DFT results

[r²SCAN] BaAu2GeSe3S [P1] (remark: signs depend on the cell's orientation): d12 coefficient for second-harmonic generation = -27.6 pm/V, d13 coefficient for second-harmonic generation = 22.3 pm/V, d16 coefficient for second-harmonic generation = -13.6 pm/V, d32 coefficient for second-harmonic generation = 8.88 pm/V, d11 coefficient for second-harmonic generation = -6.59 pm/V, d23 coefficient for second-harmonic generation = -5.89 pm/V